Calculations on Al2SrO4 in No. 227 with MACE-MPA-0 (machine-learned potential) (remark: without LO-TO splitting) yield a highest zone-center phonon of 745 cm⁻¹.